First-principles data

When CaMg₃₀CrO₃₂ in P4/mmm is calculated with r2SCAN+U, the EFG V_zz (Ca) is 0.42 ×10²¹ V/m², the EFG asymmetry parameter η at the Ca site is 0.00, the unsigned quadrupole coupling constant (QCC) of Ca is 0.410 MHz, the highest nuclear quadrupole resonance frequency of calcium is 0.088 MHz, the EFG V_zz (Cr) is -9.51 ×10²¹ V/m² and the EFG asymmetry parameter η at the Cr site is 0.00.